1. RuCoCu2Al4 (P4mm): DFT-PBEsol total magnetic moment per cell 0.925 μB, largest local spin magnetic moment μ_spin 0.310 μB
2. AsGaHf₄N₂ (P-6m2, no. 187), (11-20) surface plane, film thickness 8.2 Å: DFT-HSE06 DOS near EF (about ±0.2 eV) 0.406 states/eV per atom